r²SCAN predicts that Sc at the Σ5 (001) twist grain boundary in bcc Mo (substituting for Mo, 2.01 solute atoms per nm²) has a shortest Sc-Mo distance of 2.77 Å, a Bader charge of the Sc solute of 1.43 e and an expansion normal to the boundary, relative to the clean one of 0.09 Å.